Simulation summary

Task: estimate the PBEsol (partly with r2SCAN force constants) + T-matrix and Boltzmann transport result for I on Si's site in diamond cubic Si in Fd-3m (charge +2, 1 unpaired electron, no free-carrier scattering, 1e20 defects/cm³, 300 K, relaxation-time approximation) (remark: the same calculation in r2SCAN missed its lab check on dopants that give free carriers; leaves out scattering by the defect's spin or reorientation; from a small supercell, whose images affect the defect strongly).
Answer: ν at 50% cumulative κL 1.3 THz and phonon mean free path at 50% cumulative thermal conductivity 620 nm

Q: What does PBE0-D3(BJ)/SMD//B3LYP-D4 give for the aqueous oxidation of the Si-Ge bond of SiH2(GeH3)-GeH3 (a cluster model of SiGe) by HO2⁻ (2 further explicit waters, etchant at 1 mol/L, an alternative to the lowest path found, multistep oxidation) (remark: this method missed its lab check; rough, as a constrained structure stands in for a saddle; ωB97M-V's barriers for Ge and SiGe are far above those from measured etch rates)?
A: The free energy of activation ΔG_act (25 °C, max. rise from reactants or any prior minimum) is 64.9 kJ/mol.

Task: estimate the DD-r2SCAN result for the Ca_Ga–Vac_Ga complex in beta-gallia (Ga sites with 4 O ligands, mean bond length 1.84 Å, and 6 O ligands, mean bond length 2.00 Å, net spin moment 0 μB when the charge is -2 and 1 μB when it is -3, metastable geometry at charge -2) (remark: one charge is never the lowest (negative U); may be a broken-symmetry spin state; the pair isn't bound at some charges; an unsure charge correction; the host also self-traps holes; such values missed their lab check).
Answer: FWHM at 0 K of the luminescence from hole capture by a centre of charge -3 0.56 eV

Q: What does RPBE on rescaled r2SCAN geometries give for the Ti-O pair (Ti on Al's site and interstitial O) in Al in Fm-3m (108-site supercell, 4.33 Å apart, sharing 1 host neighbour, O beside 4 Al) (remark: not checked against measurements; the interaction reaches far, so further shells and periodic images may matter)?
A: The binding energy (positive for attraction) is 0.082 eV.